DFT results

Compound & Space group & System & Theory & Remark & Result \\
\hline
Sr2Hg4CdAl & R-3m & - & PBEsol & - & density of states within about 0.2 eV of the Fermi energy 0.426 states/eV per atom \\
SnCd$_2$Se$_2$Te & Immm & fixed SnGe$_2$Se$_2$Te cell & PBEsol & - & density of states within about 0.2 eV of the Fermi energy 0.208 states/eV per atom \\
SnSiC2 & Pmm2 & - & LDA & - & density of states within about 0.2 eV of the Fermi energy 0.347 states/eV per atom; average Fermi velocity 6.342 10⁵ m/s \\
Pb$_4$C$_3$Ge & P3m1 & - & PBE & - & density of states within about 0.2 eV of the Fermi energy 0.310 states/eV per atom \\
Hf$_2$GeSiTe$_2$ & P$\bar{4}$m2 & - & optB88-vdW & doubtful & density of states within about 0.2 eV of the Fermi energy 0.093 states/eV per atom \\
Ni$_6$MgAlC$_2$ & P4/mmm & under biaxial strain of +1.5% in the (001) plane & PBE & - & density of states within about 0.2 eV of the Fermi energy 0.560 states/eV per atom; E(ε) − E(0) 5.501 meV per atom; mean in-plane stress σ$_∥$ (positive = tensile) 5.150 GPa \\
B82 Ni$_2$In & - & - & LAK & doubtful: the average over energy may be far from the value at the Fermi level itself, and can even change the other way & density of states within about 0.2 eV of the Fermi energy 0.607 states/eV per atom \\
SrIn$_2$Ag & P4/mmm & - & r²SCAN & - & density of states within about 0.2 eV of the Fermi energy 0.333 states/eV per atom; average Fermi velocity 7.571 10⁵ m/s \\
BaInBi & P6$_3$/mmc & - & PBEsol & doubtful & density of states within about 0.2 eV of the Fermi energy 0.728 states/eV per atom \\
Ge$_2$P$_2$Te & - & ultrathin sheet & r²SCAN & doubtful & density of states within about 0.2 eV of the Fermi energy 0.352 states/eV per atom \\
WMo$_2$ & C2/m & - & r²SCAN+D3(BJ) & - & density of states within about 0.2 eV of the Fermi energy 0.488 states/eV per atom \\
HfTiN$_2$ & P$\bar{6}$m2 & - & AM05 & - & density of states within about 0.2 eV of the Fermi energy 0.283 states/eV per atom \\
SnPbSi$_2$Ge$_4$ & Fmm2 & under biaxial strain of -1.5% in the (001) plane & PBEsol & - & density of states within about 0.2 eV of the Fermi energy 0.042 states/eV per atom; E(ε) − E(0) 3.934 meV per atom; mean in-plane stress σ$_∥$ (positive = tensile) -1.635 GPa \\
RuTiO4 & Cmmm & - & optB88-vdW & - & density of states within about 0.2 eV of the Fermi energy 0.594 states/eV per atom; spin polarization near E$_F$ -36.37 %; largest local magnetic moment (spin contribution) 0.650 μB \\
Ni$_3$In$_2$ & R$\bar{3}$m & - & PBE & - & density of states within about 0.2 eV of the Fermi energy 0.505 states/eV per atom \\
Fe2SSe & P4mm & - & PBE & doubtful & density of states within about 0.2 eV of the Fermi energy 0.626 states/eV per atom; average Fermi velocity 2.757 10⁵ m/s \\
TiSSe & - & ultrathin sheet & r²SCAN & - & density of states within about 0.2 eV of the Fermi energy 0.202 states/eV per atom \\
SbI2 & I4/mmm & - & PBE+D3(BJ) & - & density of states within about 0.2 eV of the Fermi energy 0.529 states/eV per atom; average Fermi velocity 5.514 10⁵ m/s; directionally averaged bare plasma frequency 3.797 eV; intraband plasma frequency ω$_p$ (E ∥ ab) 4.407 eV; ħω_p,c 2.103 eV; directionally averaged resistivity–mean free path product 20.24 10⁻¹⁶ Ω m² \\
Pd$_6$Ge$_2$Si & P$\bar{6}$ & under biaxial strain of -3.6% in the (0001) plane & PBEsol & - & density of states within about 0.2 eV of the Fermi energy 0.223 states/eV per atom; E(ε) − E(0) 15.41 meV per atom; mean in-plane stress σ$_∥$ (positive = tensile) -4.911 GPa \\
Cs$_2$CuScBr$_6$ & P4/mmm & - & revPBE & - & density of states within about 0.2 eV of the Fermi energy 0.128 states/eV per atom \\
NbSbBr & P$\bar{6}$m2 & - & MS2 & - & density of states within about 0.2 eV of the Fermi energy 0.683 states/eV per atom \\
Sc3TiN4 & Pm-3m & -0.75% biaxial strain in the (110) plane & PBE & - & density of states within about 0.2 eV of the Fermi energy 0.167 states/eV per atom; E(ε) − E(0) 2.030 meV per atom; mean in-plane stress σ$_∥$ (positive = tensile) -3.796 GPa \\
HfNbCN & R3m & uniaxially strained by -1.5% along [1$\bar{1}$00] & PBE & - & density of states within about 0.2 eV of the Fermi energy 0.334 states/eV per atom; average Fermi velocity 6.605 10⁵ m/s; E(ε) − E(0) 3.481 meV per atom; σ$_{uniaxial}$ (tensile > 0) -6.510 GPa \\
FePtNi & P3m1 & - & revPBE & - & density of states within about 0.2 eV of the Fermi energy 0.875 states/eV per atom; average Fermi velocity 3.977 10⁵ m/s; spin polarization near E$_F$ -59.34 %; largest local magnetic moment (spin contribution) 2.929 μB \\
SnReS$_2$Se$_2$ & P3m1 & under biaxial strain of +1% in the (0001) plane & rev-vdW-DF2 & - & density of states within about 0.2 eV of the Fermi energy 0.483 states/eV per atom; E(ε) − E(0) 2.103 meV per atom; mean in-plane stress σ$_∥$ (positive = tensile) 1.680 GPa \\
AuZn2 & Fm-3m & - & WC & - & density of states within about 0.2 eV of the Fermi energy 0.359 states/eV per atom; average Fermi velocity 11.42 10⁵ m/s \\
Ti2AlC MAX phase & P63/mmc & at 6 GPa & LDA (VWN) & - & density of states within about 0.2 eV of the Fermi energy 0.349 states/eV per atom \\
TiMo2NiSi4 & Pm & -3% uniaxial strain along [100] & LDA (VWN) & - & density of states within about 0.2 eV of the Fermi energy 0.479 states/eV per atom \\
TiWCo4 & F-43m & -3% uniaxial strain along [110] & revTPSS & - & density of states within about 0.2 eV of the Fermi energy 1.495 states/eV per atom; spin polarization near E$_F$ -22.85 %; largest local magnetic moment (spin contribution) 0.705 μB \\
Ca$_2$Sn$_2$Se$_3$Te$_3$ & Cm & - & SCAN & - & density of states within about 0.2 eV of the Fermi energy 0.181 states/eV per atom \\
TiCrNb$_2$N$_4$ & P3m1 & at 2.5 GPa & LDA & - & density of states within about 0.2 eV of the Fermi energy 0.538 states/eV per atom; spin polarization near E$_F$ -4.78 %; largest local magnetic moment (spin contribution) 1.479 μB \\
LaSn$_3$ & Pm$\bar{3}$m & fixed LaPb$_3$ cell & rev-vdW-DF2 & doubtful & density of states within about 0.2 eV of the Fermi energy 0.588 states/eV per atom; average Fermi velocity 5.857 10⁵ m/s \\